Formula  Case  Functional  Remark  O 1s core-level shift (CLS) from the mean O binding energy in the pristine film [eV]
amorphous phase of InGaZnO4 (3 K/ps quench)  O atom (neighbours Ga at 1.84 Å (which has 4 O), Ga at 1.86 Å (4 O), In at 2.18 Å (5 O)), defect-free, quenched sample 3  r2SCAN ΔSCF  not checked against measurements; a learned potential made the glass  0.42